DFT results

CsI3 (space group Pnma), (001) surface, 5.2 Å film
functional: MS2
ionization energy: 6.39 eV

Ge3As4 (space group P-43m), neutral As vacancy, 28-atom cell, Ge-rich
functional: PW91
remark: doubtful: it includes the strain energy of another functional's geometry
formation energy: 1.44 eV